DFT results

* the first transition state in the aqueous cleavage of the Si-O bond of SiF3-OSi(OH)3 (a cluster model of SiO2) by HF with H3O⁺, 3 further explicit waters, etchant at 1 mol/L, its parts already together, associative path; at this point: Si-F forms: ωB97M-V/SMD//B3LYP-D4 Si-O Wiberg bond order (bond to the leaving group) 0.75, intrinsic atomic orbital charge on the central Si 2.12 e, intrinsic atomic orbital charge on the leaving O -1.02 e, Si-F Wiberg bond order (forming bond) 0.13
* the third intermediate in the aqueous cleavage of the Si-O bond of Si(OH)2F-OSi(OH)3 (a cluster model of SiO2) by water (helped by NH4⁺), 3 further explicit waters, etchant at 1 mol/L, associative path; at this point: adduct: ωB97M-V/SMD//B3LYP-D4 Si-O Wiberg bond order (bond to the leaving group) 0.36, intrinsic atomic orbital charge on the central Si 1.93 e, intrinsic atomic orbital charge on the leaving O -0.87 e
* fourth transition state in the aqueous cleavage of the Si-O bond of Si(OH)3-OSi(OH)3 (a cluster model of SiO2) by water (helped by NH4⁺), 3 further explicit waters, etchant at 1 mol/L, associative path; at this point: Si-O breaks: ωB97M-V/SMD//B3LYP-D4 Si-O Wiberg bond order (bond to the leaving group) 0.23, intrinsic atomic orbital charge on the central Si 1.90 e, intrinsic atomic orbital charge on the leaving O -0.86 e
* the first intermediate in the aqueous cleavage of the Si-O bond of Si(CH=CH2)(OH)2-OSiH3 (a cluster model of a low-k film or a silane's monolayer) by HF with H3O⁺, 3 further explicit waters, etchant at 1 mol/L, its parts already together, associative path; at this point: adduct: ωB97M-V/SMD//B3LYP-D4 Si-O Wiberg bond order (bond to the leaving group) 0.49, intrinsic atomic orbital charge on the central Si 1.81 e, intrinsic atomic orbital charge on the leaving O -0.99 e, Si-F Wiberg bond order (new bond) 0.48
* second transition state for hydrolysis of the Si–O bond in the SiO2 cluster model Si(OH)3-OSiF3 in water, 3 further explicit waters, in pure water, associative path; at this point: H transfer: ωB97M-V/SMD//B3LYP-D4 Si-O Wiberg bond order (bond to the leaving group) 0.49, intrinsic atomic orbital charge on the central Si 1.89 e, intrinsic atomic orbital charge on the leaving O -1.04 e
* the first intermediate in the aqueous cleavage of the Si-O bond of Si(OH)F2-OSiH3 (a cluster model of SiO2) by water (helped by HF), 3 further explicit waters, etchant at 1 mol/L, associative path; at this point: adduct: ωB97M-V/SMD//B3LYP-D4 Si-O Wiberg bond order (bond to the leaving group) 0.70, intrinsic atomic orbital charge on the central Si 1.98 e, intrinsic atomic orbital charge on the leaving O -1.03 e
* second transition state in the aqueous cleavage of the Si-O bond of Si(OSiH3)3-OH (a cluster model of SiO2) by HO2⁻ (keeping its O-O bond), 3 further explicit waters, etchant at 1 mol/L, associative path; at this point: Si-O breaks and H transfer: ωB97M-V/SMD//B3LYP-D4 Si-O Wiberg bond order (bond to the leaving group) 0.26, intrinsic atomic orbital charge on the central Si 1.86 e, intrinsic atomic orbital charge on the leaving O -0.75 e
* first intermediate in the aqueous cleavage of the Si-O bond of Si(OH)3-OSiH3 (a cluster model of SiO2) by HF with H3O⁺, 3 further explicit waters, etchant at 1 mol/L, its parts already together, associative path; at this point: adduct: ωB97M-V/SMD//B3LYP-D4 Si-O Wiberg bond order (bond to the leaving group) 0.52, intrinsic atomic orbital charge on the central Si 1.92 e, intrinsic atomic orbital charge on the leaving O -0.99 e, Si-F Wiberg bond order (new bond) 0.49